{"formula": "monoclinic In3Al3PSb5", "sg": "Pm", "xc": "DFT (PBEsol)", "density [g/cc]": 4.897, "mean nearest-neighbour distance [Å]": 2.625, "unit cell dimension a [Å]": 7.627, "b lattice parameter [Å]": 4.395, "lattice parameter c [Å]": 10.77, "cell angle beta (conventional cell) [degrees]": 90.17}